Calculations on NH₂ on Rh(100) (supercell area of 1.16 nm²) with optB88-vdW//rev-vdW-DF2 yield an E_form per adsorbate (mean, 0.9 nm⁻², reference states NH₃(g), H₂(g)) of -0.83 eV, an E_form per adsorbate (mean, 3.4 nm⁻², reference states NH₃(g), H₂(g)) of -0.77 eV, an E_form per adsorbate (mean, 5.2 nm⁻², reference states NH₃(g), H₂(g)) of -0.73 eV, an E_form per adsorbate (mean, 6.9 nm⁻², reference states NH₃(g), H₂(g)) of -0.70 eV, an E_form per adsorbate (mean, 8.6 nm⁻², reference states NH₃(g), H₂(g)) of -0.52 eV and an E_form per adsorbate (mean, 10.3 nm⁻², reference states NH₃(g), H₂(g)) of -0.36 eV.

With r2SCAN+rVV10 with PBEsol's Born charges and ε∞, we obtain for In/Nb-substituted BaZrO₃ in the perovskite structure (1 Zr-site In and 1 Zr-site Nb per 8 f.u.) (most stable ordering found, relaxed to zero stress, space group P1̄, pc axes ordered a ≤ b ≤ c, single domain at 0 K, clamped lattice) (remark: this method missed its lab check; its symmetry isn't settled) an orientationally averaged static dielectric constant of 62.0, a static relative permittivity along the a axis of 71.1, a static dielectric constant along b of 70.3 and a static permittivity εc of 44.5.

With r2SCAN, we obtain for Au on a lattice site complexed with C at an interstitial site in silicon (overall spin moment 0 μB when the defect charge is -1, 1 μB when it is -2) (remark: the same atoms are lower as another defect; the spin is unsure; may be a broken-symmetry spin state; one charge would lose its carrier to a band; this method missed its lab check) a (-1/-2) charge transition level above the VBM of 0.84 eV and a (-1/-2) charge transition level below the CBM of -0.07 eV.

With r2SCAN, we obtain for cleavage fracture on a (011̄2) plane decorated with Sc_Al substitutional defects in rhombohedral aluminum oxide (#167) (corundum-type structure, 2.05 Sc per nm² or 1 per 2 primitive cells of the plane, neutral cell, cut between atomic planes 1.35 Å apart, with O outermost on both sides) (remark: on a k-mesh that may miss the band edges) a calculated band-gap energy at an unrelaxed cleavage opening of 0.25 Å of 5.98 eV, a calculated band-gap energy at an unrelaxed cleavage opening of 0.4 Å of 5.74 eV, a calculated band-gap energy at an unrelaxed cleavage opening of 0.45 Å of 5.66 eV, a calculated band-gap energy at an unrelaxed cleavage opening of 0.65 Å of 5.37 eV, a calculated band-gap energy at an unrelaxed cleavage opening of 0.9 Å of 4.72 eV and a calculated band-gap energy at an unrelaxed cleavage opening of 1.4 Å of 3.77 eV.

With rev-vdW-DF2, we obtain for an ordered monolayer of the thiol C10H5F17S (R-SH → RS* + H*, R = 1H,1H,2H,2H-perfluorodecyl, H* on a surface anion) on bare rutile SnO₂(110) (2.33 molecules/nm², 1 per cell) (remark: sensitive to the slab's thickness) a gauche defect count of the molecular tails of 0 per cell, a ⟨N_bonds⟩ (molecule–surface) of 1 per molecule and an adsorbate sulfur to surface tin bond length of 2.50 Å.

Calculations on the band of the rock of CH3 bonded to Si (mixed with the antisymmetric Si-C stretch of CH3 bonded to Si; motion of the slab's own bonds; the 3rd highest in wavenumber of 3 such; 9 modes per cell) on (101) face of α-cristobalite SiO₂ bearing 2.4 –OSi(CH3)3 and 2.4 –OH groups per square nanometer (1.6 nm² surface cell) with r2SCAN+rVV10 (remark: such values missed their lab check in r2SCAN+rVV10; one of several forms of this termination; less sure, as it couples to atoms that were held) yield a harmonic vibrational frequency of the band's lowest mode of 670 cm-1 and a harmonic frequency ω of the band's highest-frequency mode of 699 cm-1.

With r2SCAN, we obtain for an O atom (bonded to 3 Ga; 3.45 Å from the defect) at interstitial H (charge +1; as a hydroxyl; nearest metals Ga at 2.3 Å, Zn at 2.4 Å, Zn at 2.4 Å, Ga at 2.7 Å and Ga at 3.0 Å) in non-crystalline In–Ga–Zn oxide with [In]:[Ga]:[Zn] = 1:4:1 (remark: such values missed their lab check; a learned potential made the glass) a ¹⁷O quadrupole coupling constant (C_Q) of 5.57 MHz and an asymmetry parameter of the nuclear quadrupole interaction of 0.22.

With transition-state theory with Eckart tunneling on PBE0-D3(BJ)//ωB97X-D3(BJ), we obtain for the gas-phase oxidative addition Mo(EtCp)2 + CH3OH → MoH(CH3O)(EtCp)2 (remark: the same calculation in ωB97M-V missed its lab check on rates; needs a change of spin, so may be far slower; another path, which needs no crossing of spins, may set the rate; may be far slower at low pressure) a log10 of the high-pressure-limit rate constant (cm³ molecule⁻¹ s⁻¹) for the singlet pathway at 100 °C of -22.7, a log10 of the high-pressure-limit rate constant (cm³ molecule⁻¹ s⁻¹) for the singlet pathway at 200 °C of -21.4, a log10 of the high-pressure-limit rate constant (cm³ molecule⁻¹ s⁻¹) for the singlet pathway at 300 °C of -20.4 and a log10 of the high-pressure-limit rate constant (cm³ molecule⁻¹ s⁻¹) for the singlet pathway at 400 °C of -19.7.